Computed values

formula, space group, case, theory, remark, result
CH3CH2C on a C54 TiSi2(131) surface terminated by both Si and Ti atoms (indexed with a < b < c), -, -, rev-vdW-DF2, -, net Bader charge of the adsorbate -1.81 e; work function change upon adsorption at one adsorbate per 1.11 nm² -0.43 eV; wavenumber of the stiffest harmonic adsorbate mode 2998 cm⁻¹
amorphous In-Ga-Zn oxide (In:Ga:Zn = 4:1:1), -, "O atom (bonded to 2 In and 2 Ga at 1.91 to 2.40 Å), defect-free, quenched sample 3", r²SCAN with semicore states, such values missed their lab check; a learned potential made the glass, ¹⁷O NMR quadrupolar coupling parameter C_Q 2.57 MHz
reaction AlH2(MeCp)* → AlH2* + (MeCp)* on Al/Sc-terminated Al3Sc(111), -, -, harmonic transition-state theory on optB88-vdW//rev-vdW-DF2, the same calculation in rev-vdW-DF2 missed its lab check on barriers; DFT didn't follow the whole path, "log10 of the forward rate constant in s⁻¹ at 200 °C 10.6; log10 of the forward rate constant in s⁻¹ at 300 °C 10.9; log10 of the forward rate constant in s⁻¹ at 400 °C 11.2; log10 of the site-normalized backward rate constant in s⁻¹ at unit coverages, 300 °C 3.4; log10 of the probability of reaction per surface impingement from the gas at 300 °C 0.0"
amorphous In-Ga-Zn oxide (In:Ga:Zn = 2:1:3), -, "In atom (with a share of the trapped electrons; neighbours O at 2.11, 2.13 and 2.17 Å; nearest metal Zn at 2.63 Å; 1.23 Å from the defect) at an O vacancy (charge 0; the missing O was bonded to 1 In and 2 Zn; nearest metals In at 1.2 Å, Zn at 2.3 Å, Zn at 2.4 Å, In at 3.0 Å and Zn at 3.1 Å)", r2SCAN, not checked against measurements; a learned potential made the glass; includes a lasting rearrangement of the glass; with the core hole its sign may differ, initial-state In 1s core-level shift (CLS) from the mean In binding energy in the defect-free film 0.47 eV; change in the atom's initial-state In 1s binding energy on introducing the defect 0.19 eV
Sn_S in free-standing monolayer 1T-HfS2, -, -, rev-vdW-DF2, "depends on the cell's size; a carrier spreads over the cell; a lower bound, as the guest's own compounds aren't counted; not checked against measurements", "formation enthalpy of the neutral defect, ΔH_f(q = 0), Hf-rich, Sn chemical potential set by α-Sn 1.27 eV; formation enthalpy of the neutral defect, ΔH_f(q = 0), S-rich, Sn chemical potential set by α-Sn 3.62 eV"
interstitial H near the a-SiO2/a-InGaZnO4 interface (model 2), -, "host a-SiO2, depth from interface 2: 0.4 Å, bonded neighbors: 1 O at q = +1, 1 Zn at q = -1", HISS, one site in one model; one charge is only metastable; its depth differs with its charge; the same calculation in HSE06 missed its lab check, "E(+1/-1) − E_V, with E_V of amorphous InGaZnO4 3.92 eV"
"bare Si(100), with buckled dimers (p(2×2))", -, "Cl atom (in Cl3Si; bonded to Si; one of 3 alike) of reacted SiCl4 (split into Cl3Si (on Si) and Cl (on Si)), coverage 0.85 per nm²", HSE06 ΔSCF on r²SCAN+rVV10 geometries, "its lab check passed, but had no case like this; other products may be lower", "E_B(Cl 2p3/2) (adsorbate-free surface E_vac = 0, calibrated to one experimental line) 204.80 eV"
amorphous GaZnO_x (Ga/Zn = 1/5), -, "Zn atom (bonded to 3 O and 1 H; to 4 O without the defect; 1.80 Å from the defect) at interstitial H (charge -1; as H on metal; nearest metals Zn at 1.6 Å, Zn at 1.8 Å, Zn at 2.6 Å, Ga at 2.9 Å and Zn at 3.2 Å)", r2SCAN, such values missed their lab check; a learned potential made the glass; usually not the lowest form at this charge, ⁶⁷Zn NMR quadrupolar coupling parameter C_Q 41.9 MHz; η (EFG) 0.17
gaseous PH(NHMe)2, -, name: bis(methylamino)phosphine, ωB97M-V//ωB97X-D3(BJ), -, weight of N-centered 2p orbitals in the vertical-ionization hole orbital 84 %; weight of H-centered 1s orbitals in the vertical-ionization hole orbital 11 %; root-mean-square orbital radius r_rms of the electron removed by vertical ionization 1.9 Å
α-cristobalite SiO2(101) surface with 4.9 single silanol groups per nm², -, "N atom (in C12H31AlN3; bonded to H, 2 C and Al; donating an H bond to O) of reacted Al(NEt2)3 (turned into C12H31AlN3 (with H from the slab, on O)), surface coverage 0.61 nm⁻²", HSE06 ΔSCF on r²SCAN+rVV10 geometries, not checked against measurements; other products may be lower, core-level N 1s binding-energy shift (relative to N bonded to 2 C and Al in gaseous Al(NEt2)3) 3.00 eV
"P-doped silica glass (PSG, atomic P/Si = 1/8, Si32P4O74 supercell)", -, "reaction P-O + HF → P-F + H-O of one molecule with one P-O bond, one scissile bond (1.58 Å, chosen for a low TS), attacked P center bound to 4 O, leaving-group O to 1 P and 1 Si at 137° to the scissile bond", transition-state theory on r²SCAN+rVV10, not checked against measurements; the glass is a bond-switching model; other bonds change too; the highest of 2 saddles; the H passes by way of another atom; a higher saddle may lie on the way; no tunnelling or back reaction, "log10 prefactor (s⁻¹, incl. ZPE term, 900 °C) 11.8"
interstitial H at the coincidence interface of C54 TiSi2(001) with two sheets of graphene, -, "one solute atom per 0.59 nm², matched at 1:4 surface cells, rotated by 0.1°, graphene strained by -2.8% and -3.4%, with a the shortest axis and c the longest", rev-vdW-DF2, "not checked against measurements; an idealized interface, with no sites tried inside the graphene", most negative segregation energy from an interstitial site in bulk TiSi2 (negative if segregation is favoured) -0.67 eV
the gas-phase reaction SnCl3(acac) → SnCl3 + acac, -, acac: acetylacetonato, PBE0-D3(BJ), not checked against measurements, BDE at 298 K 288.9 kJ/mol; ΔS_rxn at 298 K and 1 bar 202 J/(mol K)
Si2CN4, Aea2, P on Si's site, HSE06, the host's gap may be too narrow; this method missed its lab check, transition level ε(+1/-1) measured from the VBM 3.79 eV; transition level ε(+1/-1) measured down from the CBM 2.02 eV
a free-standing (-101) film of 8 cation layers cut from monoclinic (P21/c) ZrO2, -, with 3 × (O replaced by 2 F) on each face per 35 Å² cell, r²SCAN+rVV10, not checked against measurements, bond length averaged over cation layer 1 as counted from each of the two surfaces 2.045 Å; bond length averaged over cation layer 2 as counted from each of the two surfaces 2.155 Å; bond length averaged over cation layer 3 as counted from each of the two surfaces 2.142 Å; bond length averaged over cation layer 4 as counted from each of the two surfaces 2.143 Å
reaction (MeCp)* → cyclo[C(CH2)CHCHCHCH]* + H* on Pt(111), -, -, harmonic transition-state theory on r²SCAN+rVV10//rev-vdW-DF2, the same calculation in rev-vdW-DF2 missed its lab check on barriers, "log10 of the forward rate constant in s⁻¹ at 200 °C 6.9; log10 of the forward rate constant in s⁻¹ at 300 °C 8.0; log10 of the forward rate constant in s⁻¹ at 400 °C 8.8; log10 of the site-normalized backward rate constant in s⁻¹ at unit coverages, 300 °C 2.8"